Computed values

1. Σ35 (513)[11-2] symmetric tilt grain boundary in CsCl-type NiAl: LAK + Landauer transport (remark: the same calculation in r2SCAN missed its lab check on pure metals' clean boundaries) specific resistance 0.786 fΩ m², mean electron reflection probability 44.7 %, Landauer conductance per area 0.5688 ×10¹⁵ S/m²
2. fcc Cu(111) / L12 Al3Li(111) junction, bottom layer named first, 19:4 surface-cell coincidence, residual strain ≤ 1.3%, close-packed rows at 23° to those of the preceding crystal: r2SCAN + Landauer transport (remark: this method missed its lab check on sharp joins of pure metals; an idealized interface; a layer is distorted or partly rebuilt) specific resistance 0.475 fΩ m², mean electron reflection probability (incident from the lower Cu) 38.0 %, mean electron reflection probability (incident from the upper Al3Li) 27.0 %, Landauer conductance per area 0.6842 ×10¹⁵ S/m²
3. the fcc Rh(111) / fcc Ir(111) junction, the lowest in energy of 3 small samples, listed from the bottom up, strained by up to 0.6%, close-packed rows parallel, with about 50% of the atoms exchanged at random between the two interfacial planes: LAK + Landauer transport (remark: the same calculation in r2SCAN missed its lab check on sharp joins of pure metals; the mixing is imposed, and needn't be stable) specific resistance 0.0905 fΩ m², mean electron reflection probability (incident from the lower Rh) 22.6 %, mean electron reflection probability (incident from the upper Ir) 8.58 %, Landauer conductance per area 1.719 ×10¹⁵ S/m²
4. the (21-34) twin boundary in hcp Ti: LDA + Landauer transport (remark: the same calculation in r2SCAN missed its lab check; its magnetic state is unsure) specific resistance 1.97 fΩ m², mean electron reflection probability 56.7 %, Landauer conductance per area 0.2872 ×10¹⁵ S/m²
5. asymmetric 44.4° grain boundary (1 -11 5)/(-1 -1 1) (Σ21) in CsCl-type IrAl: PBEsol + SOC + Landauer transport (remark: the same calculation in r2SCAN missed its lab check on pure metals' clean boundaries; a form of nearly equal energy has another resistance; may not be converged) specific resistance 7.22 fΩ m², mean electron reflection probability 68.8 %, Landauer conductance per area 0.09534 ×10¹⁵ S/m²
6. Σ31 (651)[-111] symmetric tilt grain boundary in CsCl-type RhAl: LAK + Landauer transport (remark: the same calculation in r2SCAN missed its lab check on pure metals' clean boundaries) specific resistance 3.00 fΩ m², mean electron reflection probability 54.8 %, Landauer conductance per area 0.1826 ×10¹⁵ S/m²
7. Σ61 (954)[-111] symmetric tilt grain boundary in bcc Ta: PBEsol + SOC + Landauer transport (remark: the same calculation in r2SCAN missed its lab check; may depend on the cell's size) specific resistance 0.514 fΩ m², mean electron reflection probability 47.5 %, Landauer conductance per area 0.9252 ×10¹⁵ S/m²
8. Σ73 (830)[001] symmetric tilt grain boundary in fcc Al: LAK + Landauer transport (remark: the same calculation in r2SCAN missed its lab check) specific resistance 0.356 fΩ m², mean electron reflection probability 33.2 %, Landauer conductance per area 0.9345 ×10¹⁵ S/m²
9. (21-32) boundary between twin-related grains of WC-type TaN: PBEsol + Landauer transport (remark: the same calculation in r2SCAN missed its lab check on pure metals' clean boundaries; sensitive to the cell, as the crystal has few channels) specific resistance 69.2 fΩ m², mean electron reflection probability 74.4 %, Landauer conductance per area 0.01075 ×10¹⁵ S/m²
10. 7.5 F atoms/nm² at the interface between MnP-type PtSi(010) and MnP-type PtSi(010), stacking from bottom to top, close-packed rows parallel: r2SCAN + Landauer transport (remark: this method missed its lab check on sharp joins of pure metals; an idealized interface) specific resistance 4.18 fΩ m², mean electron reflection probability 64.2 %, Landauer conductance per area 0.1537 ×10¹⁵ S/m²
11. the C11b MoSi2(110) / 4 atomic planes of bcc Mo(110) / C11b MoSi2(110) junction, listed from the bottom up, matched at 4:10:4 surface cells, strained by up to 0.9%, each crystal's close-packed rows turned from the last one's by 4° then 4°: LAK + Landauer transport (remark: the same calculation in r2SCAN missed its lab check on sharp joins of pure metals; an idealized interface; sensitive to the cell, as the crystal has few channels) specific resistance 22.2 fΩ m², mean electron reflection probability 69.8 %, Landauer conductance per area 0.03139 ×10¹⁵ S/m²
12. (31-41) boundary between twin-related grains of AlB2-type TiB2: PBEsol + Landauer transport (remark: the same calculation in r2SCAN missed its lab check on pure metals' clean boundaries; its magnetic state is unsure) specific resistance 3.76 fΩ m², mean electron reflection probability 56.4 %, Landauer conductance per area 0.1498 ×10¹⁵ S/m²